Simulation summary

Q: What does PBE give for half-Heusler NbRuSb(110) (F-43m) (film 4.4 angstroms in thickness)?
A: The E_surf is 1.68 J m⁻².

Q: What does r2SCAN give for rhombohedral NaLuS2(11-20) (R-3m) (film 3.9 angstroms in thickness)?
A: The E_surf is 0.76 J m⁻².

Q: What does PBEsol+U give for orthorhombic Cs2Ni3Se4(110) (Fmmm) (film 8.1 angstroms in thickness) (remark: doubtful: it includes the strain energy of another functional's geometry)?
A: The E_surf is 0.76 J m⁻².

Task: estimate the r2SCAN result for rhombohedral TaNbCN(11-20) (R-3m) (film 7.8 angstroms in thickness) (remark: doubtful: it includes the strain energy of another functional's geometry).
Answer: E_surf 2.91 J m⁻²

In experiments on Mo (Im-3m), the mean surface energy is 2.6 J/m².
Task: estimate the WC result for cubic Mo(001) (Im-3m) (film 4.7 angstroms in thickness) (remark: doubtful: it includes the strain energy of another functional's geometry).
Answer: E_surf 3.76 J m⁻²

When SiO2 (amorphous) is measured, the mean surface energy is 0.27 J/m² (surface enthalpy).
Q: What does PBE give for the (100) surface of stishovite (SiO2) (P42/mnm) (4.2 Å film) (remark: doubtful: it includes the strain energy of another functional's geometry)?
A: The E_surf is 1.03 J m⁻².

Q: What does PET-MAD-S 1.6 (machine-learned potential) give for the (10-10) surface of ZrN (P63/mmc) (5.5 Å film)?
A: The E_surf is 2.21 J m⁻².

Q: What does r2SCAN give for orthorhombic AgTlTe(010) (Pnma) (film 9.7 angstroms in thickness)?
A: The E_surf is 0.28 J m⁻².

As measured, Al2O3 (R-3c) has a mean surface energy of 1 J/m² (from equilibrium with liquid nickel, sessile drop).
Task: estimate the PBEsol result for α-Al2O3(0001) (film 8.7 angstroms in thickness) (remark: doubtful: it includes the strain energy of another functional's geometry).
Answer: E_surf 1.75 J m⁻²

Task: estimate the PET-OMat-S (machine-learned potential) result for tetragonal HfTiO4(100) (I-4m2) (film 7.7 angstroms in thickness).
Answer: E_surf 0.68 J m⁻²

Task: estimate the PBE result for tetragonal NaLuO2(001) (I4_1/amd) (film 5.0 angstroms in thickness).
Answer: E_surf 0.86 J m⁻²

Task: estimate the SevenNet-l3i5 (machine-learned potential) result for the (110) surface of V2RuFe (P4/mmm) (8.3 Å film).
Answer: E_surf 2.14 J m⁻²

Experimentally, ZrC (Fm-3m) has a mean surface energy of 0.9 J/m².
Q: What does PBEsol give for rock-salt ZrC(001) (film 9.4 angstroms in thickness) (remark: doubtful: it includes the strain energy of another functional's geometry)?
A: The E_surf is 1.86 J m⁻².

Q: What does MACE-MPA-0 (machine-learned potential) give for orthorhombic Co2NiSi6(001) (Immm) (film 11.2 angstroms in thickness)?
A: The E_surf is 1.52 J m⁻².

Task: estimate the vdW-DF-C09 result for tetragonal Ga3P2As(100) (I-4m2) (film 7.8 angstroms in thickness) (remark: doubtful: it includes the strain energy of another functional's geometry).
Answer: E_surf 0.94 J m⁻²

Task: estimate the PW91 result for the (110) surface of Ni2GeSi (Pmm2) (4.6 Å film) (remark: doubtful: it includes the strain energy of another functional's geometry).
Answer: E_surf 0.79 J m⁻²

Task: estimate the LDA result for orthorhombic Ta2O5(110) (Cmmm) (film 11.0 angstroms in thickness).
Answer: E_surf 0.85 J m⁻²

Q: What does PBE give for α-Ti2O3(0001) (film 7.0 angstroms in thickness) (remark: doubtful: it includes the strain energy of another functional's geometry)?
A: The E_surf is 1.70 J m⁻².

Q: What does LDA (VWN) give for orthorhombic TiSi(010) (Cmmm) (film 16.5 angstroms in thickness) (remark: doubtful: it includes the strain energy of another functional's geometry)?
A: The E_surf is 1.50 J m⁻².

Task: estimate the LDA result for tetragonal scheelite BiVO4(001) (I4_1/a) (film 5.8 angstroms in thickness) (remark: doubtful: it includes the strain energy of another functional's geometry).
Answer: E_surf 0.53 J m⁻²

Q: What does MACE-MPA-0+D3(BJ) (machine-learned potential) give for orthorhombic HfGeO4(100) (Cmmm) (film 13.2 angstroms in thickness)?
A: The E_surf is 1.00 J m⁻².

In experiments on TiO2 (rutile, P42/mnm), the mean surface energy is 2.2 J/m² (calorimetry).
Task: estimate the Buckingham (force field) result for the (100) surface of TiO2(B) (C2/m) (17.5 Å film).
Answer: E_surf 1.21 J m⁻²

Q: What does PW91 give for the (001) surface of rock-salt NaF (Fm-3m) (11.7 Å film)?
A: The E_surf is 0.27 J m⁻².

Q: What does r2SCAN give for orthorhombic FeNiB2(100) (Pmn2_1) (film 6.1 angstroms in thickness) (remark: doubtful)?
A: The E_surf is 3.21 J m⁻².